First-principles data

1. Mn13Pd7Ga (space group I4mm): r²SCAN theoretical density 8.21 g/cm³, signed distance to the hull of all other phases (positive above) 37 meV atom⁻¹, cohesive energy per atom 3.86 eV per atom, electronic density of states at the Fermi level N(EF) 0.30 per eV per atom
2. Ag2Cu3O6 (space group P-1): r²SCAN theoretical density 6.18 g/cm³, signed distance to the hull of all other phases (positive above) 52 meV atom⁻¹, cohesive energy per atom 3.60 eV per atom, electronic density of states at the Fermi level N(EF) 0.38 per eV per atom
3. MoTe (space group R-3): r²SCAN+rVV10 theoretical density 6.99 g/cm³, signed distance to the hull of all other phases (positive above) 6 meV atom⁻¹, cohesive energy per atom 4.50 eV per atom, electronic density of states at the Fermi level N(EF) 0.42 per eV per atom
4. BaWO3 (space group Pm-3m): r²SCAN theoretical density 9.21 g/cm³, signed distance to the hull of all other phases (positive above) 145 meV atom⁻¹, cohesive energy per atom 6.28 eV per atom, electronic density of states at the Fermi level N(EF) 0.27 per eV per atom
5. SbO2 (space group P-6m2): r²SCAN theoretical density 5.24 g/cm³, signed distance to the hull of all other phases (positive above) 218 meV atom⁻¹, cohesive energy per atom 4.02 eV per atom [observed: SbO2 (cervantite, Pna21): density = 6.64 g/cm³; SbO2 (phase not stated): cohesive energy = 4.1853 eV per atom (0 K)]
6. SiS2 (space group Fd-3m): r²SCAN+rVV10 theoretical density 2.94 g/cm³, cohesive energy per atom 4.29 eV per atom [observed: SiS2 (Ibam): density = 2020 kg/m³ (298 K), cohesive energy = 4.21 eV per atom (heats of formation)]
7. Al2ZrS5 (space group P3m1): r²SCAN+rVV10 theoretical density 3.05 g/cm³, signed distance to the hull of all other phases (positive above) 23 meV atom⁻¹, cohesive energy per atom 5.04 eV per atom, electronic density of states at the Fermi level N(EF) 0.03 per eV per atom
8. Ti3C (space group Immm): r²SCAN theoretical density 4.42 g/cm³, signed distance to the hull of all other phases (positive above) 80 meV atom⁻¹, cohesive energy per atom 5.90 eV per atom, electronic density of states at the Fermi level N(EF) 0.90 per eV per atom
9. LaHf4Mo2 (space group Cmmm): r²SCAN theoretical density 11.39 g/cm³, signed distance to the hull of all other phases (positive above) 77 meV atom⁻¹, cohesive energy per atom 5.80 eV per atom, electronic density of states at the Fermi level N(EF) 0.97 per eV per atom
10. Ni3SiO5 (space group Pnma): r²SCAN+U theoretical density 5.06 g/cm³, signed distance to the hull of all other phases (positive above) 61 meV atom⁻¹
11. Hg3IrO6 (space group R-3c): r²SCAN theoretical density 9.50 g/cm³, signed distance to the hull of all other phases (positive above) 89 meV atom⁻¹, cohesive energy per atom 3.02 eV per atom
12. BiCuO3 (space group Fd-3m): r²SCAN+U theoretical density 8.54 g/cm³, signed distance to the hull of all other phases (positive above) 427 meV atom⁻¹, electronic density of states at the Fermi level N(EF) 0.30 per eV per atom